First-principles data

compound  space group  system  method  remark  result
TiSi4C5  I-4m2  -  optB88-vdW  doubtful  hole conductivity effective mass (directional harmonic mean) 0.647 m_e
Mo2Ru3Ni  P3m1  +2.25% shear strain between [11-20] and [1-100]  PET-OMat-S (machine-learned potential)  without LO-TO splitting  ω_max(Γ) 244 cm-1
ordered Mg0.8Hg0.2Te  R3m  -  PBEsol0+SOC  -  calculated band gap E_g 1.86 eV
CdBe6S7  R3m  -  hybrid DFT (HSE06)  -  calculated minimum direct energy gap 2.803 eV
GeSb2S4  R-3m  biaxial ε_∥ = -1%, (0001) plane  r2SCAN+rVV10  -  strain energy 1.749 meV/atom; average in-plane stress (tensile positive) -1.231 GPa
CrB3  R-3m  -  hybrid DFT (HSE06)  -  volume per atom 7.7 Å³ per atom
wakefieldite (YVO4)  -  +1.5% uniaxial strain parallel to [001]  DFT (PBEsol)  -  strain energy 2.226 meV/atom; uniaxial stress (+ tensile, − compressive) 3.727 GPa
LaRuBN  P4/nmm  -  optPBE-vdW  -  calculated band gap E_g 0.00 eV
TiMo2S4Se2  P-3m1  -  rVV10  -  enthalpy of formation -0.84 eV/atom
CuNO3  R-3c  -  DFT (PBEsol)  -  second-order elastic constant C13 54.11 GPa; second-order elastic constant C33 94.14 GPa; second-order elastic constant C44 14.12 GPa; Voigt-Reuss-Hill Poisson ratio ν_VRH 0.390; longitudinal sound velocity v_l (polycrystalline) 4.983 km s⁻¹; polycrystalline transverse sound velocity 2.120 km s⁻¹
LiTiPtIn  F-43m  -  DFT-LDA  -  volume per atom 15.1 Å³ per atom
Ga3AlPBiAs2  Pm  -  hybrid DFT (HSE06)  doubtful: it includes the strain energy of another functional's geometry  enthalpy of formation -0.35 eV/atom
BaRa3Pd2O6  C2  -  DFT (PBEsol)  -  volume per atom 18.0 Å³ per atom
Cd2SnS2Te  P3m1  in the Pb2SnS2Te lattice  DFT (r2SCAN)  without LO-TO splitting  ω_max(Γ) 252 cm-1
CaMgS2  Cmcm  -  hybrid DFT (HSE06)  -  calculated band gap E_g 3.99 eV
Ag4Co  I4/m  -  EAM (force field)  -  min. optical phonon freq. at Γ (imag. as negative) 86.94 cm-1
InGa3AlAs2Sb3  Cm  -  hybrid DFT (HSE06)  -  hole conductivity effective mass (directional harmonic mean) 0.115 m_e; formation energy referenced to the Cm phases of Ga4AlAs2Sb3 and In4AlAs2Sb3 12.29 meV/atom
Ba2V3O9  P21  biaxial ε_∥ = -0.5%, (001) plane  r2SCAN+rVV10  -  total magnetic moment per atom 0.07 μB per atom
Ag3Pd  Pm-3m  in the Ag3Cu lattice  DFT (PBEsol)  doubtful  density of states within about 0.2 eV of the Fermi energy 0.279 states/eV per atom; mean magnitude of the group velocity on the Fermi surface 8.876 10⁵ m/s
ordered In0.25Al0.75Bi  P3m1  in the InAl3Sb4 lattice  SevenNet-l3i5 (machine-learned potential)  -  min. optical phonon freq. at Γ (imag. as negative) 11.12 cm-1
NaCaLuH6  P-6  biaxial ε_∥ = -1%, (0001) plane  r2SCAN+SOC  -  calculated minimum direct energy gap 4.090 eV
Cd2AlPN4  Pmn21  -  hybrid DFT (HSE06)  -  calculated band gap E_g 2.40 eV
BeHgS2  P-4m2  -  PET-MAD-S 1.6 (machine-learned potential)  -  volume per atom 19.5 Å³ per atom
HfZr2Ti3Al6  C2/m  -  hybrid DFT (HSE06)  -  volume per atom 17.6 Å³ per atom